Computed values

* FeN3O3Br (P6_3mc), at 1 GPa: vdW-DF-C09 computed band gap 1.23 eV
* Mg2BiSbN4 (Pmn2_1): DFT (PBEsol) computed band gap 0.87 eV